Relaxed structures from a DFT study of the reaction C4H9S* + H2 → BuSH + H* at a full inhibitor layer of butanethiol (bound by BuSH + OH* → C4H9S* + H2O; 5.7 per nm²) on wurtzite CoO(0001) with 5.7 bridging OH per nm² (a model of cobalt's native oxide)

They can include metastable forms and reference structures, such as a clean host or a free molecule. Learned potentials proposed many of the starting structures, and made any amorphous part.

A slab (C32Co48H80O48S8), relaxed in r2SCAN+rVV10 with the first 40 atoms held:
216
Lattice="12.7368 0 0 -6.3684 11.0304 0 0 0 30" pbc="T T F"
H 1.754 0.906 6
H 8.122 0.905 6.001
H 0.161 3.662 6
H 6.529 3.664 6.001
H -1.429 6.42 6.001
H 4.937 6.42 6
H -3.023 9.176 6.001
H 3.343 9.177 6.001
O 1.616 0.841 6.953
O 7.983 0.842 6.953
O 4.662 0.851 7.036
O 11.029 0.853 7.035
O 0.023 3.599 6.952
O 3.07 3.609 7.035
O 6.391 3.6 6.953
O 9.437 3.61 7.036
O -1.568 6.356 6.953
O 1.477 6.366 7.035
O 4.799 6.357 6.953
O 7.845 6.368 7.035
O -3.161 9.113 6.953
O -0.115 9.124 7.035
O 3.206 9.114 6.953
O 6.253 9.125 7.036
Co -0.131 1.685 7.573
Co 6.237 1.686 7.574
Co -1.722 4.443 7.574
Co 4.645 4.444 7.575
Co -3.314 7.199 7.574
Co 3.053 7.201 7.575
Co -4.906 9.958 7.574
Co 1.461 9.959 7.574
Co 3.227 1.888 7.74
Co 9.595 1.89 7.74
Co 1.635 4.645 7.739
Co 8.002 4.647 7.74
Co 0.044 7.403 7.741
Co 6.411 7.405 7.74
Co -1.549 10.16 7.74
Co 4.818 10.162 7.739
O -0.098 1.846 9.526
O 6.273 1.848 9.529
O -1.644 4.59 9.545
O 4.728 4.587 9.545
O 3.132 7.346 9.547
O -3.236 7.352 9.546
O -4.748 10.134 9.523
O 1.614 10.13 9.526
O 3.152 1.803 9.689
O 9.515 1.807 9.688
O 1.619 4.585 9.669
O 7.985 4.59 9.67
O -0.136 7.34 9.658
O 6.227 7.339 9.655
O -1.655 10.089 9.686
O 4.707 10.09 9.683
Co 1.488 0.935 10.201
Co 7.856 0.931 10.205
Co -0.041 3.687 10.174
Co 6.33 3.688 10.183
Co 1.51 6.461 10.211
Co 7.878 6.468 10.206
Co 0.008 9.213 10.198
Co 6.376 9.215 10.177
Co 3.189 3.645 10.347
Co 9.553 3.648 10.347
Co -1.708 6.393 10.312
Co 4.66 6.387 10.314
Co 3.12 9.147 10.315
Co -3.245 9.152 10.318
Co 4.751 0.898 10.355
Co 11.114 0.901 10.35
O 1.361 1.013 12.137
O 7.739 1.001 12.143
O 0.157 3.767 12.088
O 6.531 3.762 12.099
O 1.329 6.548 12.136
O 7.699 6.555 12.131
O 0.13 9.293 12.113
O 6.494 9.3 12.089
O 4.712 0.824 12.324
O 11.069 0.831 12.316
O 3.208 3.577 12.309
O 9.561 3.589 12.309
O -1.695 6.322 12.276
O 4.685 6.308 12.278
O -3.189 9.059 12.295
O 3.177 9.05 12.291
Co 1.682 4.739 12.801
Co 8.045 4.754 12.815
Co 6.153 7.494 12.837
Co -4.707 10.219 12.818
Co 1.674 10.213 12.836
Co 3.035 1.709 12.918
Co 9.399 1.721 12.927
Co -0.167 1.969 12.869
Co 6.216 1.96 12.879
Co 4.87 4.448 12.938
Co -1.512 4.464 12.913
Co -3.364 7.204 12.921
Co 3.012 7.19 12.906
Co -0.214 7.485 12.855
Co -1.551 9.974 12.936
Co 4.813 9.98 12.916
S 2.68 0.162 14.704
S 9.092 0.172 14.716
S -0.659 3.302 14.695
S 5.746 3.273 14.719
S 2.729 5.658 14.682
S 9.061 5.702 14.709
S -0.681 8.783 14.712
S 5.685 8.805 14.687
H 0.418 0.541 15.498
H 6.807 6.061 15.527
H 6.845 0.53 15.557
H 0.504 5.939 15.592
H 3.582 2.897 15.685
H 9.913 2.937 15.667
H -2.818 8.335 15.72
H 3.543 8.439 15.705
C 7.844 0.738 15.948
C 1.409 0.794 15.881
H 1.493 1.882 15.909
C 1.503 6.235 15.924
C 7.802 6.291 15.915
C 4.601 2.685 16.016
C 10.935 2.757 16.01
H 1.539 7.326 15.961
H 7.889 7.377 15.995
C 4.571 8.25 16.023
H 4.713 1.6 16.085
H 11.065 1.679 16.133
H 7.947 1.82 16.05
H 4.7 7.17 16.132
C -1.789 8.276 16.08
H -1.567 7.232 16.313
H -1.776 10.223 16.917
H 7.871 4.538 17.136
H 1.509 9.995 17.144
H 4.698 4.433 17.247
H 1.747 4.538 17.209
H -1.751 4.561 17.159
H -4.895 10.14 17.194
H 4.692 10.052 17.166
C 8.053 0.039 17.278
C 1.637 0.191 17.251
C 4.88 3.357 17.347
C -1.533 3.497 17.307
C 1.824 5.63 17.277
C 8.028 5.616 17.254
C 4.874 8.982 17.318
C -1.59 9.203 17.269
H 2.684 0.331 17.534
H 2.864 5.854 17.539
H 9.097 0.148 17.592
H 5.938 3.239 17.606
H -0.467 3.43 17.552
H 9.073 5.748 17.554
H 5.937 8.877 17.56
H -0.543 9.165 17.589
H 6.099 0.552 18.01
H -0.305 0.585 18.094
H -0.132 5.87 18.116
H 6.074 6.032 18.053
H -3.524 8.741 18.092
H 2.957 2.919 18.2
H 2.971 8.585 18.242
C 0.744 0.796 18.328
H 0.848 1.886 18.312
H 9.313 3.099 18.252
C 7.135 0.589 18.363
C 0.896 6.15 18.364
C 7.12 6.154 18.354
H 0.92 7.246 18.366
H 7.365 1.649 18.522
H 4.175 1.705 18.529
H 10.525 1.864 18.528
C 4.012 2.787 18.464
C 10.377 2.948 18.464
H 7.284 7.232 18.464
C 4.034 8.473 18.484
C -2.504 8.897 18.457
H 4.207 7.397 18.611
H -2.048 6.785 18.701
H -2.548 9.783 19.099
C -2.078 7.701 19.294
H 0.679 9.803 19.546
H 7.243 4.377 19.586
C 1.087 0.276 19.717
C 7.364 5.459 19.686
C 1.256 5.624 19.746
H -1.081 7.851 19.716
H -5.324 10.215 19.748
H 4.237 10.276 19.671
C 0.891 10.867 19.681
C 4.296 3.426 19.815
C -1.995 3.589 19.796
H 1.289 4.531 19.751
H 4.203 4.513 19.76
H -2.103 4.676 19.753
C 4.351 9.194 19.785
H 2.1 0.573 20
H 8.381 5.643 20.038
H 5.311 3.198 20.148
H -0.955 3.375 20.055
H 2.241 5.983 20.055
H -2.771 7.536 20.122
H 5.382 9.007 20.093
H 1.902 10.95 20.085
H 6.566 0.222 20.431
H 0.399 0.659 20.474
H 6.672 5.801 20.457
H 0.531 5.939 20.5
H 3.604 3.071 20.582
H 10.11 3.223 20.607
H 3.695 8.873 20.596

A slab (C32Co48H82O48S8), relaxed in r2SCAN+rVV10 with the first 40 atoms held:
218
Lattice="12.7368 0 0 -6.3684 11.0304 0 0 0 30" pbc="T T F"
H 1.754 0.906 6
H 8.122 0.905 6.001
H 0.161 3.662 6
H 6.529 3.664 6.001
H -1.429 6.42 6.001
H 4.937 6.42 6
H -3.023 9.176 6.001
H 3.343 9.177 6.001
O 1.616 0.841 6.953
O 7.983 0.842 6.953
O 4.662 0.851 7.036
O 11.029 0.853 7.035
O 0.023 3.599 6.952
O 3.07 3.609 7.035
O 6.391 3.6 6.953
O 9.437 3.61 7.036
O -1.568 6.356 6.953
O 1.477 6.366 7.035
O 4.799 6.357 6.953
O 7.845 6.368 7.035
O -3.161 9.113 6.953
O -0.115 9.124 7.035
O 3.206 9.114 6.953
O 6.253 9.125 7.036
Co -0.131 1.685 7.573
Co 6.237 1.686 7.574
Co -1.722 4.443 7.574
Co 4.645 4.444 7.575
Co -3.314 7.199 7.574
Co 3.053 7.201 7.575
Co -4.906 9.958 7.574
Co 1.461 9.959 7.574
Co 3.227 1.888 7.74
Co 9.595 1.89 7.74
Co 1.635 4.645 7.739
Co 8.002 4.647 7.74
Co 0.044 7.403 7.741
Co 6.411 7.405 7.74
Co -1.549 10.16 7.74
Co 4.818 10.162 7.739
O -0.088 1.848 9.527
O 6.269 1.842 9.528
O -1.64 4.594 9.546
O 4.727 4.589 9.544
O 3.133 7.349 9.544
O -4.747 10.131 9.527
O 1.617 10.132 9.522
O -3.236 7.348 9.551
O 3.148 1.804 9.688
O 9.516 1.804 9.684
O 1.617 4.586 9.668
O 7.981 4.586 9.67
O -0.14 7.334 9.659
O 6.234 7.341 9.658
O -1.667 10.081 9.684
O 4.713 10.087 9.685
Co 1.491 0.929 10.215
Co 7.855 0.931 10.201
Co -0.04 3.689 10.18
Co 6.326 3.682 10.179
Co 1.512 6.462 10.206
Co 7.88 6.463 10.214
Co 0.004 9.213 10.178
Co 6.381 9.215 10.194
Co 4.742 0.892 10.348
Co 11.118 0.902 10.339
Co 3.186 3.646 10.343
Co 9.556 3.647 10.336
Co -1.711 6.392 10.326
Co 4.661 6.391 10.309
Co -3.251 9.145 10.333
Co 3.12 9.15 10.311
O 7.743 1.005 12.137
O 6.517 3.746 12.094
O 0.155 3.767 12.094
O 1.341 6.549 12.13
O 7.7 6.544 12.14
O 0.131 9.303 12.086
O 6.514 9.31 12.108
O 1.381 1.011 12.154
O 4.692 0.81 12.312
O 11.077 0.839 12.303
O 3.192 3.593 12.302
O 9.571 3.583 12.295
O -1.697 6.324 12.296
O 4.681 6.316 12.272
O -3.194 9.042 12.315
O 3.169 9.053 12.285
Co 1.675 4.75 12.819
Co 8.041 4.728 12.8
Co -0.202 7.49 12.834
Co 6.154 7.492 12.833
Co 1.671 10.219 12.834
Co 3.04 1.733 12.944
Co 9.404 1.721 12.923
Co 6.199 1.931 12.862
Co -0.155 1.962 12.872
Co -1.513 4.459 12.924
Co 4.853 4.457 12.917
Co 3.014 7.197 12.925
Co -1.55 9.965 12.928
Co 4.804 9.991 12.886
Co -4.679 10.226 12.856
Co -3.374 7.184 12.954
S 2.755 0.213 14.744
S 9.094 0.191 14.718
S -0.629 3.297 14.693
S 5.705 3.252 14.671
S 9.047 5.631 14.722
S 2.717 5.68 14.714
S -0.595 8.809 14.677
S 5.641 8.814 14.657
H 6.867 0.373 15.657
H 9.998 2.808 15.743
H 0.502 5.88 15.655
H 7.343 7.044 15.692
H 0.589 0.158 15.816
H 1.243 1.798 15.761
H 3.628 2.874 15.826
H 6.9 5.337 15.755
H -2.629 8.203 15.795
H 3.553 8.388 15.776
C 7.841 0.785 15.934
H 7.785 1.872 15.856
C 7.712 6.047 15.921
C 1.479 6.279 15.938
H 1.435 7.368 15.875
C 1.49 0.757 15.977
C 4.68 2.787 16.108
C 11.037 2.776 16.076
C -1.585 8.25 16.102
C 4.602 8.317 16.074
H -4.867 8.99 16.106
H 4.889 1.737 16.325
H 11.289 1.736 16.303
H -1.26 7.233 16.34
H 4.828 7.268 16.283
H -4.412 8.781 16.657
H -1.836 4.686 17.029
H 4.718 4.71 17.044
H -1.751 10.182 17.01
H 4.562 10.223 17.046
C 8.231 0.362 17.339
C -1.487 3.678 17.279
C 5.004 3.681 17.294
C 1.863 5.83 17.336
C 8.228 5.957 17.347
C -1.389 9.183 17.285
C 4.888 9.202 17.275
C 1.989 0.612 17.405
H 1.86 4.734 17.378
H -3.564 6.504 17.436
H 5.969 9.254 17.444
H 1.876 10.297 17.398
H 9.254 0.695 17.546
H 2.94 1.139 17.518
H 6.088 3.69 17.455
H -0.414 3.762 17.485
H -0.316 9.285 17.489
H 8.459 4.911 17.581
H 2.891 6.145 17.551
H -4.178 10.592 17.627
H 6.276 0.561 18.214
H 0.005 0.681 18.227
H 0.831 2.227 18.229
H -0.09 6.039 18.213
H 6.265 5.997 18.221
H 7.046 7.56 18.151
H 7.242 2.02 18.283
H 9.458 3.093 18.321
H 0.893 7.486 18.307
C 7.291 0.931 18.395
C 0.977 1.155 18.408
H 3.22 3.267 18.427
C 0.928 6.394 18.401
C 7.226 6.501 18.36
H -3.177 8.643 18.363
H 3.12 8.695 18.401
C 10.533 3.168 18.523
C -2.099 8.703 18.547
C 4.207 8.706 18.545
C 4.305 3.244 18.576
H 10.872 2.148 18.741
H 4.501 7.665 18.727
H 4.563 2.199 18.787
H -1.774 7.682 18.779
H -2.275 5.085 19.533
H -2.146 10.636 19.526
H 4.434 5.157 19.59
H 4.297 10.603 19.59
C -1.959 4.058 19.733
C -1.835 9.61 19.74
C 7.728 0.587 19.811
C 4.681 4.108 19.771
C 1.358 6.016 19.811
C 7.69 6.336 19.8
C 4.569 9.557 19.754
C 1.396 0.928 19.853
H 1.444 4.931 19.918
H 5.645 9.523 19.941
H 1.472 10.537 19.937
H 8.694 1.044 20.041
H -0.896 4.084 19.986
H 5.754 4.051 19.97
H 7.879 5.285 20.035
H 2.335 6.445 20.048
H 8.62 6.883 19.977
H -0.771 9.631 19.986
H 2.342 1.431 20.072
H -4.832 10.893 20.057
H 6.943 6.707 20.506
H 7.006 0.936 20.552
H 0.646 1.306 20.552
H 10.233 3.708 20.613
H 0.645 6.37 20.559
H -2.378 9.277 20.628
H 4.155 3.795 20.675
H 4.059 9.219 20.658

A slab (C32Co48H82O48S8), relaxed in r2SCAN+rVV10 with the first 40 atoms held:
218
Lattice="12.7368 0 0 -6.3684 11.0304 0 0 0 30" pbc="T T F"
H 1.754 0.906 6
H 8.122 0.905 6.001
H 0.161 3.662 6
H 6.529 3.664 6.001
H -1.429 6.42 6.001
H 4.937 6.42 6
H -3.023 9.176 6.001
H 3.343 9.177 6.001
O 1.616 0.841 6.953
O 7.983 0.842 6.953
O 4.662 0.851 7.036
O 11.029 0.853 7.035
O 0.023 3.599 6.952
O 3.07 3.609 7.035
O 6.391 3.6 6.953
O 9.437 3.61 7.036
O -1.568 6.356 6.953
O 1.477 6.366 7.035
O 4.799 6.357 6.953
O 7.845 6.368 7.035
O -3.161 9.113 6.953
O -0.115 9.124 7.035
O 3.206 9.114 6.953
O 6.253 9.125 7.036
Co -0.131 1.685 7.573
Co 6.237 1.686 7.574
Co -1.722 4.443 7.574
Co 4.645 4.444 7.575
Co -3.314 7.199 7.574
Co 3.053 7.201 7.575
Co -4.906 9.958 7.574
Co 1.461 9.959 7.574
Co 3.227 1.888 7.74
Co 9.595 1.89 7.74
Co 1.635 4.645 7.739
Co 8.002 4.647 7.74
Co 0.044 7.403 7.741
Co 6.411 7.405 7.74
Co -1.549 10.16 7.74
Co 4.818 10.162 7.739
O 6.266 1.842 9.529
O -0.089 1.85 9.526
O -1.643 4.596 9.546
O 4.731 4.589 9.542
O 3.134 7.348 9.544
O -4.744 10.132 9.526
O 1.607 10.126 9.525
O -3.238 7.351 9.552
O 3.152 1.8 9.687
O 9.513 1.805 9.684
O 1.618 4.588 9.667
O 7.981 4.589 9.67
O -0.142 7.337 9.66
O 6.237 7.342 9.658
O -1.664 10.078 9.686
O 4.71 10.089 9.684
Co 1.49 0.931 10.208
Co 7.852 0.929 10.196
Co -0.041 3.692 10.176
Co 6.328 3.682 10.182
Co 1.51 6.465 10.203
Co 7.881 6.464 10.218
Co 0 9.21 10.203
Co 6.381 9.218 10.188
Co 11.117 0.905 10.337
Co 3.189 3.644 10.332
Co 9.554 3.648 10.337
Co -1.713 6.395 10.328
Co 4.664 6.391 10.306
Co -3.249 9.146 10.339
Co 3.117 9.15 10.307
Co 4.745 0.886 10.355
O 1.375 1.019 12.145
O 7.742 0.996 12.133
O 6.523 3.745 12.096
O 0.155 3.774 12.09
O 7.704 6.547 12.146
O 1.338 6.551 12.128
O 0.12 9.288 12.116
O 6.51 9.312 12.1
O 4.695 0.798 12.319
O 11.075 0.846 12.301
O 3.201 3.591 12.29
O 9.567 3.583 12.296
O -1.705 6.325 12.298
O 4.687 6.315 12.267
O -3.195 9.049 12.323
O 3.166 9.059 12.281
Co 1.684 4.749 12.8
Co 8.044 4.732 12.808
Co 6.153 7.495 12.831
Co -4.688 10.234 12.847
Co 1.665 10.214 12.842
Co 3.041 1.734 12.929
Co 9.4 1.72 12.918
Co 6.201 1.925 12.857
Co -0.157 1.973 12.869
Co -1.516 4.46 12.919
Co 4.86 4.454 12.92
Co 3.017 7.202 12.909
Co -0.206 7.471 12.858
Co 4.801 9.997 12.878
Co -3.376 7.192 12.966
Co -1.553 9.956 12.967
S 5.639 8.825 14.649
S 2.734 0.23 14.73
S 9.092 0.198 14.717
S 5.71 3.237 14.668
S -0.639 3.309 14.693
S 9.052 5.643 14.735
S 2.762 5.672 14.678
S -0.598 8.771 14.716
H 6.854 0.46 15.61
H 9.966 2.839 15.696
H 0.563 5.858 15.659
H 7.293 7.011 15.675
H 0.547 0.27 15.764
H 1.289 1.874 15.751
H 3.633 2.9 15.832
H 6.921 5.289 15.78
H 3.549 8.414 15.766
C 7.843 0.797 15.933
H 7.85 1.889 15.912
C 7.703 6.036 15.928
C 1.552 6.222 15.945
H 1.527 7.314 15.946
H -2.587 8.112 15.896
C 1.476 0.818 15.951
C 10.998 2.774 16.047
H -4.85 8.973 16.045
C 4.684 2.761 16.1
C 4.597 8.337 16.065
H 11.222 1.723 16.248
C -1.552 8.269 16.197
H 4.852 1.696 16.278
H 4.816 7.287 16.279
H -1.145 7.31 16.528
H -4.404 8.74 16.594
H -1.771 10.291 16.8
H 4.568 10.247 17.029
H 4.811 4.647 17.095
H -1.861 4.656 17.06
C 8.161 0.272 17.32
C -1.535 3.633 17.281
C 5.057 3.601 17.31
H 1.94 4.586 17.274
C 1.953 5.683 17.305
C 4.886 9.225 17.264
C -1.427 9.357 17.256
H 1.741 10.207 17.308
C 1.949 0.613 17.379
C 8.214 6.001 17.359
H -3.607 6.598 17.447
H 5.967 9.272 17.434
H 2.94 1.056 17.506
H 6.143 3.562 17.457
H -0.467 3.688 17.514
H 2.987 5.976 17.525
H -0.366 9.492 17.494
H 9.192 0.53 17.583
H 8.495 4.973 17.617
H -4.309 10.579 17.581
H 6.18 0.637 18.071
H 6.956 7.563 18.121
H -0.022 0.822 18.214
H 0.922 2.299 18.236
H 0.011 5.864 18.189
H 6.234 5.971 18.19
H 9.377 3.037 18.257
C 7.171 6.514 18.346
H -3.241 8.857 18.325
C 7.213 0.829 18.376
C 0.985 1.217 18.394
H 7.319 1.919 18.417
C 1.033 6.19 18.403
H 1.014 7.286 18.371
H 3.11 8.748 18.388
C 10.448 3.088 18.489
H 3.272 3.233 18.456
C 4.196 8.739 18.533
C 4.356 3.155 18.588
C -2.203 9.119 18.555
H 10.766 2.055 18.673
H 4.471 7.693 18.714
H 4.566 2.093 18.763
H -1.616 7.074 19.007
H -2.251 10.072 19.094
C -1.609 8.061 19.472
H -2.394 4.953 19.59
H 4.333 10.636 19.574
C -2.064 3.922 19.742
H 4.595 5.028 19.657
H -0.574 8.299 19.726
C 4.572 9.582 19.743
H 1.006 10.18 19.738
C 7.462 0.24 19.757
C 1.4 0.931 19.831
C 4.79 3.962 19.802
H 1.494 4.63 19.838
C 1.443 5.723 19.791
C 7.606 6.38 19.798
H 5.645 9.518 19.94
H 2.385 1.355 20.046
H 5.862 3.847 19.983
H -1.002 3.951 20.002
H 8.515 6.956 19.988
H -4.908 10.885 20.013
H 8.468 0.48 20.111
H 7.821 5.339 20.05
H 2.43 6.108 20.057
H -2.17 7.99 20.406
H 6.749 0.619 20.492
H 0.69 1.352 20.546
H 6.833 6.737 20.482
H 10.128 3.521 20.599
H 0.735 6.057 20.552
H 4.044 9.262 20.644
H 4.261 3.648 20.705

A slab (C32Co48H80O48S8), relaxed in r2SCAN+rVV10 with the first 40 atoms held:
216
Lattice="12.7368 0 0 -6.3684 11.0304 0 0 0 30" pbc="T T F"
H 1.754 0.906 6
H 8.122 0.905 6.001
H 0.161 3.662 6
H 6.529 3.664 6.001
H -1.429 6.42 6.001
H 4.937 6.42 6
H -3.023 9.176 6.001
H 3.343 9.177 6.001
O 1.616 0.841 6.953
O 7.983 0.842 6.953
O 4.662 0.851 7.036
O 11.029 0.853 7.035
O 0.023 3.599 6.952
O 3.07 3.609 7.035
O 6.391 3.6 6.953
O 9.437 3.61 7.036
O -1.568 6.356 6.953
O 1.477 6.366 7.035
O 4.799 6.357 6.953
O 7.845 6.368 7.035
O -3.161 9.113 6.953
O -0.115 9.124 7.035
O 3.206 9.114 6.953
O 6.253 9.125 7.036
Co -0.131 1.685 7.573
Co 6.237 1.686 7.574
Co -1.722 4.443 7.574
Co 4.645 4.444 7.575
Co -3.314 7.199 7.574
Co 3.053 7.201 7.575
Co -4.906 9.958 7.574
Co 1.461 9.959 7.574
Co 3.227 1.888 7.74
Co 9.595 1.89 7.74
Co 1.635 4.645 7.739
Co 8.002 4.647 7.74
Co 0.044 7.403 7.741
Co 6.411 7.405 7.74
Co -1.549 10.16 7.74
Co 4.818 10.162 7.739
O -0.095 1.847 9.528
O 6.274 1.849 9.528
O -1.643 4.588 9.546
O 4.726 4.589 9.547
O -3.236 7.348 9.546
O 3.134 7.348 9.547
O -4.749 10.135 9.523
O 1.619 10.134 9.523
O 3.149 1.808 9.688
O 9.517 1.808 9.688
O 1.616 4.586 9.669
O 7.986 4.587 9.67
O -0.138 7.338 9.657
O 6.232 7.339 9.657
O -1.659 10.089 9.684
O 4.708 10.088 9.684
Co 1.489 0.934 10.206
Co 7.857 0.933 10.206
Co -0.041 3.688 10.18
Co 6.329 3.689 10.181
Co 1.512 6.462 10.208
Co 7.88 6.463 10.21
Co 0.009 9.215 10.182
Co 6.377 9.216 10.182
Co 4.748 0.902 10.347
Co 11.114 0.9 10.347
Co -1.708 6.39 10.314
Co 4.662 6.391 10.315
Co -3.248 9.149 10.315
Co 3.12 9.149 10.318
Co 3.186 3.648 10.35
Co 9.553 3.648 10.352
O 1.373 1.009 12.143
O 7.739 1.006 12.142
O 0.156 3.76 12.096
O 6.527 3.763 12.096
O 1.332 6.548 12.133
O 7.7 6.549 12.135
O 0.134 9.301 12.094
O 6.503 9.304 12.094
O 4.706 0.831 12.312
O 11.07 0.829 12.313
O 3.197 3.589 12.312
O 9.564 3.586 12.314
O -1.688 6.314 12.279
O 4.68 6.317 12.281
O -3.191 9.049 12.291
O 3.176 9.046 12.293
Co 1.67 4.745 12.819
Co 8.043 4.748 12.822
Co -0.212 7.492 12.837
Co 6.157 7.496 12.838
Co -4.69 10.218 12.829
Co 1.674 10.215 12.833
Co 3.037 1.721 12.931
Co 9.402 1.717 12.93
Co -0.16 1.957 12.871
Co 6.211 1.959 12.873
Co -1.508 4.456 12.926
Co 4.861 4.457 12.924
Co -3.36 7.192 12.92
Co 3.006 7.187 12.922
Co -1.554 9.981 12.906
Co 4.812 9.979 12.908
S 2.727 0.176 14.717
S 9.078 0.164 14.718
S -0.643 3.279 14.7
S 5.732 3.285 14.699
S 2.686 5.672 14.715
S 9.069 5.682 14.714
S -0.682 8.807 14.678
S 5.688 8.812 14.68
H 0.484 0.42 15.603
H 6.833 0.379 15.607
H 0.452 5.945 15.606
H 6.836 5.951 15.604
H 9.955 2.849 15.716
H 3.602 2.861 15.73
H -2.803 8.39 15.727
H 3.562 8.388 15.716
C 7.813 0.74 15.93
C 1.469 0.765 15.929
H 7.797 1.831 15.906
H 1.47 1.857 15.91
C 1.441 6.283 15.928
C 7.822 6.296 15.922
H 1.451 7.374 15.907
H 7.827 7.388 15.893
C -1.765 8.266 16.044
C 4.598 8.268 16.039
C 4.637 2.747 16.058
C 10.989 2.738 16.05
H 4.825 1.683 16.227
H 11.178 1.674 16.219
H -1.583 7.199 16.201
H 4.783 7.202 16.198
H -1.768 4.598 17.105
H 4.63 4.608 17.11
H -1.746 10.118 17.111
H 4.598 10.12 17.105
C 1.794 0.246 17.317
C 8.146 0.233 17.32
C -1.497 3.554 17.305
C 4.897 3.564 17.31
H 1.716 4.665 17.308
H 8.105 4.692 17.318
C 1.767 5.761 17.315
C 8.15 5.788 17.314
C -1.484 9.071 17.3
C 4.869 9.075 17.295
H -4.618 10.18 17.311
H 1.738 10.167 17.327
H -0.426 3.549 17.537
H 5.97 3.556 17.537
H -0.409 9.051 17.514
H 5.943 9.066 17.512
H 2.825 0.515 17.572
H 9.178 0.507 17.568
H 2.801 6.022 17.566
H 9.182 6.057 17.565
H 6.183 6.037 18.145
H -0.175 0.482 18.151
H 6.181 0.474 18.161
H -0.197 6.013 18.153
H 0.849 1.893 18.324
H 7.203 1.889 18.314
H 3.045 3.082 18.295
H 9.385 3.056 18.276
H 0.841 7.414 18.332
H 7.211 7.446 18.308
H -3.328 8.59 18.301
H 3.027 8.574 18.292
C 0.849 0.798 18.378
C 7.205 0.794 18.38
C 0.83 6.318 18.38
C 7.207 6.352 18.371
C 4.118 3.049 18.514
C 10.457 3.034 18.504
C 4.102 8.549 18.503
C -2.253 8.552 18.509
H 4.364 1.993 18.676
H 10.712 1.981 18.671
H -2.01 7.494 18.664
H 4.357 7.494 18.66
H -2.212 4.894 19.615
H 4.216 4.905 19.63
H -2.142 10.402 19.635
H 4.188 10.402 19.625
C 1.233 0.358 19.783
C 7.595 0.372 19.789
C -1.997 3.833 19.768
C 4.419 3.841 19.779
H 1.269 4.777 19.842
C 1.212 5.868 19.783
C 7.587 5.923 19.781
C -1.937 9.337 19.774
C 4.406 9.34 19.767
H -5.069 10.299 19.849
H 7.654 4.834 19.855
H 1.301 10.314 19.866
H -0.882 9.237 20.038
H 5.462 9.254 20.034
H 2.21 0.762 20.062
H 8.568 0.786 20.063
H -0.945 3.749 20.051
H 5.471 3.743 20.055
H 2.191 6.262 20.064
H 8.562 6.33 20.061
H 0.506 0.694 20.525
H 6.865 0.71 20.528
H 0.487 6.205 20.526
H 6.856 6.264 20.517
H 3.816 3.503 20.624
H 10.136 3.49 20.61
H -2.53 8.993 20.624
H 3.815 8.992 20.617
